Computed values

- MnFeIrAl [R3m]: r2SCAN mean density of states in a window of roughly ±0.4 eV centred on EF 0.695 states/eV per atom, DOS spin polarization near EF -20.96 %, max. atomic spin moment ms 3.438 Bohr magnetons
- trigonal TaMo3S7Te [P3m1], neutral molybdenum interstitial (Mo_i), 36-atom cell: rVV10 mean density of states in a window of roughly ±0.4 eV centred on EF 0.300 states/eV per atom
- monoclinic La6CO5 [C2/m], neutral vacancy on the oxygen sublattice (V_O) (site 3 of 3), 36-atom cell: optB88-vdW mean density of states in a window of roughly ±0.4 eV centred on EF 0.458 states/eV per atom
- monoclinic IrPt2PdSi4 [Pm]: WC mean density of states in a window of roughly ±0.4 eV centred on EF 0.239 states/eV per atom
- orthorhombic Pt4ZnAu3 [Fmm2]: PBEsol mean density of states in a window of roughly ±0.4 eV centred on EF 0.757 states/eV per atom, Voigt–Reuss–Hill shear modulus 44.31 GPa, Young's modulus (Voigt–Reuss–Hill average) 124.4 GPa, maximum zone-centre phonon frequency ω_max of the modelled cell 181.4 1/cm, E_mix (ref. PtZn and PtAu, both Pmmn) -16.84 meV atom⁻¹, ν_VRH 0.404
- tetragonal Mg3HfNi4 [P4/mmm], neutral hydrogen at an interstitial site (H_i), 32-atom cell: r2SCAN+SOC mean density of states in a window of roughly ±0.4 eV centred on EF 0.551 states/eV per atom
- tetragonal KBa3Nb4O12 [P4/mmm], neutral niobium interstitial (Nb_i), 40-atom cell: LDA mean density of states in a window of roughly ±0.4 eV centred on EF 0.302 states/eV per atom
- Sr2Rh2Ga3 [C2/m], Pd substituting for Rh, 1 in 8: HISS (remark: doubtful: the cells may differ in a second way, such as a distortion that only some of them made, so their differences needn't come from the stated change) mean density of states in a window of roughly ±0.4 eV centred on EF 0.303 states/eV per atom
- Hf2TiGe2 [P4/mbm]: HSE06 mean density of states in a window of roughly ±0.4 eV centred on EF 0.554 states/eV per atom
- LaPd4B [P6/mmm]: r2SCAN mean density of states in a window of roughly ±0.4 eV centred on EF 0.366 states/eV per atom
- orthorhombic BaPd3Ge [Imma], neutral vacancy on the palladium sublattice (V_Pd) (site 2 of 2), 30-atom cell: r2SCAN mean density of states in a window of roughly ±0.4 eV centred on EF 0.399 states/eV per atom
- monoclinic Sc4IrCuAuIn [P2/m]: r2SCAN mean density of states in a window of roughly ±0.4 eV centred on EF 0.575 states/eV per atom, E_mix (ref. Sc4IrCu2In and Sc4IrAu2In, both R-3m) 0.610 meV atom⁻¹
- Sn2Ge3 [Cm], Si substituting for Sn (next to 3 Ge and 1 Sn), 1 in 12: r2SCAN mean density of states in a window of roughly ±0.4 eV centred on EF 0.061 states/eV per atom
- hexagonal LaZrNi4Ga2 [P-6m2], nickel-site iron (Fe_Ni) (10-fold site), 25% Fe: LDA mean density of states in a window of roughly ±0.4 eV centred on EF 0.957 states/eV per atom, DOS spin polarization near EF -26.81 %, total spin moment per cell 1.76 Bohr magnetons, max. atomic spin moment ms 1.758 Bohr magnetons
- Y4AuGaO [P21/m], neutral Au-on-Ga antisite, 28-atom cell: GAM mean density of states in a window of roughly ±0.4 eV centred on EF 0.633 states/eV per atom
- Sn5Te7 [P-3m1], Sb substituting for Sn (site 3 of 3), 20% Sb: HSE06 mean density of states in a window of roughly ±0.4 eV centred on EF 0.441 states/eV per atom